DFT results

We ran r2SCAN+rVV10 on K3Ce3HfSe8 (space group #166) and found that its K 3p orbital occupancy per atom is 6.0, its centre of gravity of the occupied K 3p states with respect to the top of the valence band is -14.37 eV, its Ce 5d orbital occupancy per atom is 1.7, its Ce 4f orbital occupancy per atom is 1.2, its centre of gravity of the occupied Ce 4f states with respect to the top of the valence band is -0.26 eV and its Hf 5d orbital occupancy per atom is 2.5.
When Ca3Cu3Ge (space group #12) is calculated with r2SCAN meta-GGA, the Cu 3d orbital occupancy per atom is 9.8, the DOS-weighted average of E − E_F over occupied Cu 3d states is -2.99 eV, the Ge 4s orbital occupancy per atom is 1.7, the DOS-weighted average of E − E_F over occupied Ge 4s states is -8.38 eV, the Ge 4p orbital occupancy per atom is 3.9 and the DOS-weighted average of E − E_F over occupied Ge 4p states is -2.41 eV.
When TlNbOCl4 (space group #5) is calculated with r2SCAN+rVV10, the O 2p orbital occupancy per atom is 4.7, the centre of gravity of the occupied O 2p states with respect to the top of the valence band is -3.29 eV, the Cl 3p orbital occupancy per atom is 5.3 and the centre of gravity of the occupied Cl 3p states with respect to the top of the valence band is -2.02 eV.
We ran r2SCAN+rVV10 on C10H6O6 (space group #15) and found that its C 2p orbital occupancy per atom is 2.4, its centre of gravity of the occupied C 2p states with respect to the top of the valence band is -5.44 eV, its H 1s orbital occupancy per atom is 0.6, its centre of gravity of the occupied H 1s states with respect to the top of the valence band is -7.09 eV, its O 2p orbital occupancy per atom is 4.4 and its centre of gravity of the occupied O 2p states with respect to the top of the valence band is -4.88 eV.